compound & case & method & remark & result \\
\hline
bare Ir(111) & band of the in-plane vibration of H bonded to three Ir (the higher in wavenumber of 2 such; one mode per cell) at the reacting site before the step NMe2* + H* → HNMe2 (earlier: HNMe2 dissociates at a bond to H), 1.0 nm² cell & r2SCAN+rVV10 & not checked against measurements & infrared intensity per cell for polarization perpendicular to the surface 0.3 km/mol \\
H/Si(100)-(2×1) at 1 ML coverage (one H on each dimerized Si) & band of the antisymmetric Hf-Cl stretch of Cl bonded to Hf (2 modes per cell) at the reacting site after the step Si-H* + HfCl4 → Si-HfCl3* + HCl, 1.2 nm² cell & rev-vdW-DF2 & not checked against measurements; the product may have lower forms & infrared intensity per cell for polarization perpendicular to the surface 0.6 km/mol \\
Q³ α-cristobalite SiO$_2$(101) surface (4.9 SiOH nm⁻²) & band of the bend of OH bonded to Si (mixed with the Si-O stretch of OH bonded to Si; motion of the slab's own bonds; one mode per cell) at the reacting site before the step O-H* + Hf(MeCp)2Me(OMe) → O-Hf(MeCp)2Me* + MeOH, 1.6 nm² cell & DFT (PBEsol) & not checked against measurements; rough, from few k-points & IR intensity per cell summed over both in-plane directions 130 km/mol \\
bare Ru(0001) & band of the bend of CH bonded to two C and Ru (mixed with the C-C stretch of CH bonded to two C and Ru; the 5th highest in wavenumber of 7 such; one mode per cell) at the reacting site after the step RuCp2 → Ru(C5H5)* + C5H5*, 1.0 nm² cell & r2SCAN+rVV10 & not checked against measurements; the product may have lower forms & infrared intensity per cell for polarization perpendicular to the surface 0.0 km/mol \\
hydroxylated monoclinic HfO2(-111), with 2.3 terminal OH and 2.3 bridging OH per nm² & band of the O-H stretch of hydrogen-bonded OH bonded to two Hf (the higher in wavenumber of 2 such; one mode per cell) at the reacting site before the step O-H* + O-MoO2Cl* → (O)2MoO2* + HCl (earlier: MoO2Cl2 binds at O-H and loses Cl as HCl), 1.3 nm² cell & rev-vdW-DF2 & not checked against measurements; other bonds also changed, which the equation doesn't show & infrared intensity per cell for polarization perpendicular to the surface 26 km/mol \\
amorphous InGaZnO4 with 6.9 OH per nm² & band of the wag of SiH2 bonded to two O (mixed with the antisymmetric Si-O stretch of O bonded to Ga and Si; one mode per cell) at the reacting site after the step O-H* + O-SiH3* → (O)2SiH2* + H2 (earlier: SiH3(NiPr2) binds at O-H and loses NiPr2 as HNiPr2), 1.2 nm² cell & r2SCAN+rVV10 & not checked against measurements; one small patch, and a learned potential made the glass; the product may have lower forms & infrared intensity per cell for polarization perpendicular to the surface 0.8 km/mol \\
β-Si3N4(10-10) with 4.5 NH2 and 4.5 NH per nm² & band of the antisymmetric N-H stretch of hydrogen-bonded NH2 bonded to Si (one mode per cell) at the reacting site after the step N-H* + HfCl4 → N-HfCl3* + HCl, 1.3 nm² cell & DFT (PBEsol) & not checked against measurements; the product may have lower forms & infrared intensity per cell for polarization perpendicular to the surface 6.1 km/mol \\
clean Mo(110) surface & band of the symmetric C-H stretch of CH2 bonded to C and Ru (mixed with the antisymmetric C-H stretch of CH3 bonded to C; 2 modes per cell) at the reacting site after the step Ru(dmbd)(CO)3 → Ru(dmbd)(CO)2* + CO* (dmbd = 2,3-dimethylbutadiene), 1.1 nm² cell & r2SCAN+rVV10 & not checked against measurements; the product may have lower forms & infrared intensity per cell for polarization perpendicular to the surface 4.3 km/mol \\